DFT results

- LiGaO₂ in No. 92: PBEsol CBM effective mass 0.40 mₑ
- WSSe in No. 160, atomically thin sheet, 2L: PBE+D3(BJ) (remark: doubtful) CBM effective mass 0.64 mₑ
- Mg₅ZnCdSe₇ in No. 44: MS2 CBM effective mass 0.37 mₑ
- Cu₂WS₂Se₂ in No. 42, atomically thin sheet, 2L: PBE+D3(BJ) (remark: doubtful: differences from other cells or methods may come from unequal k-meshes, smearings or other settings) CBM effective mass 1.00 mₑ
- GeSn2SiO8 in P3: LAK CBM effective mass 0.49 mₑ
- Cu₃AgBr₄ in No. 215: GFN1-xTB (tight binding) CBM effective mass 0.43 mₑ
- Ba₂SO₅ in No. 12: PBEsol CBM effective mass 0.50 mₑ
- YScAl₂N₄ in No. 65: PBE CBM effective mass 0.26 mₑ
- CdI2-type GeI₂, atomically thin sheet, 4L: rev-vdW-DF2 CBM effective mass 0.21 mₑ
- W₂SSe₂Te in No. 8, atomically thin sheet, 2L: LDA CBM effective mass 0.45 mₑ
- W4Se7S in R3m: LDA CBM effective mass 0.54 mₑ
- Ba₂TiZrO₆ in No. 123: mBJ (remark: doubtful) CBM effective mass 0.98 mₑ
- MgZn₃SSeTe₂ in No. 6: PBEsol CBM effective mass 0.13 mₑ
- HfMoO₅ in No. 26: PBE+U CBM effective mass 2.06 mₑ
- In4TeSeS2 in Pm, sheet, 2 layers: LDA CBM effective mass 0.17 mₑ
- wurtzite-derived Zn₃MoN₄: PBEsol+U (remark: doubtful) CBM effective mass 1.58 mₑ
- Ge₂SSe in No. 11, atomically thin sheet, 2L: rev-vdW-DF2 (remark: doubtful) CBM effective mass 1.49 mₑ
- PbBr₂ in No. 62, atomically thin sheet, 2L: r²SCAN+rVV10 CBM effective mass 0.32 mₑ
- LuAlTa2O8 in Immm: mBJ CBM effective mass 1.22 mₑ
- Ge₂Bi₂S₅ in No. 8: mBJ CBM effective mass 0.32 mₑ
- YScGeSiO7 in P1: r2SCAN CBM effective mass 0.53 mₑ
- ScYO₃ in No. 8: PBEsol CBM effective mass 2.16 mₑ
- ScGaO3 in R32: PBEsol CBM effective mass 0.44 mₑ
- SnHf₂GeO₈ in No. 3: PBEsol CBM effective mass 0.45 mₑ
- MgGe2O5 in P-1: r2SCAN CBM effective mass 0.33 mₑ
- Al₄AsP₂Sb in No. 25: PBE CBM effective mass 0.28 mₑ
- ScZnAlO4 in R3m: revPBE CBM effective mass 0.42 mₑ
- Ge₃Si₅ in No. 8: SCAN CBM effective mass 0.26 mₑ
- alpha-PtO2 in P-3m1, sheet, 3 layers: LDA (VWN) CBM effective mass 0.96 mₑ
- Al₂SeS in No. 186, atomically thin sheet, 1L nanosheet: PBE+D3(BJ) (remark: doubtful) CBM effective mass 0.55 mₑ
- BaSrZrTiO₆ in No. 216: PW91 CBM effective mass 0.59 mₑ
- Li₆CdBr₈ in No. 225: PBEsol CBM effective mass 0.35 mₑ